DFT results

1. FeSc2PuO8 (Cmmm, orthorhombic): r2SCAN+U formation energy per atom -2.77 eV per atom
2. Hf2Rh3In2 (R-3m): r2SCAN occupation n_5d per Hf atom 2.8, centroid of the occupied Hf 5d PDOS (EF = 0) -3.14 eV, occupation n_4d per Rh atom 8.3, centroid of the occupied Rh 4d PDOS (EF = 0) -3.08 eV, occupation n_5s per In atom 1.1, centroid of the occupied In 5s PDOS (EF = 0) -6.44 eV
3. ZnH2C4O4 (C2/c): r2SCAN conduction-band effective mass 4.80 m0
4. Rb2MoCl6 (R-3m, rhombohedral): HSE06 calculated direct band gap 1.63 eV
5. indium monosulfide (R3m, rhombohedral): r2SCAN B/G ratio 1.49, longitudinal speed of sound 3.03 km s⁻¹, transverse elastic wave velocity vt 1.80 km s⁻¹, mean sound speed 2.00 km s⁻¹, Debye temperature θD 206 K, theoretical minimum κL 0.44 W m⁻¹ K⁻¹
6. LiNbRuSn (F-43m, cubic): r2SCAN mean Bader basin volume V_Bader of Li 3.1 Å3, mean Bader basin volume V_Bader of Nb 16.3 Å3, mean Bader basin volume V_Bader of Ru 21.8 Å3, mean Bader basin volume V_Bader of Sn 21.4 Å3
7. Li3Tl (Fm-3m, cubic): r2SCAN occupation n_6s per Tl atom 1.6, centroid of the occupied Tl 6s PDOS (EF = 0) -6.69 eV, occupation n_6p per Tl atom 3.0, centroid of the occupied Tl 6p PDOS (EF = 0) -1.27 eV
8. Nb5Mo4Al (P4/mmm, tetragonal): r2SCAN electric field gradient Vzz at Al -0.86 ×10²¹ V/m², η of the EFG at Al 0.00, magnitude of the Al quadrupole coupling constant 3.05 MHz, highest Al NQR frequency 0.914 MHz